ZnReF6 [R-3], O substituting for F, 4.17% O by r²SCAN → cell parameter a 5.079 angstrom, lattice parameter c 13.91 angstrom, mean distance between the dopant and its 2 nearest neighbours 1.886 angstrom, relative variation of the volume per atom -0.112 %